[HISS] C on N's site with added H near the interface of Si3N4 on the polar faces of GaN, 3.9 Å from the Si3N4/Ga-face GaN(0001) interface (interface 1), on the GaN side (remark: one site in one model; not checked against measurements): defect passivation energy with a reservoir of H2 molecules and a mid-gap Fermi level in GaN (negative for an exothermic reaction) = -0.38 eV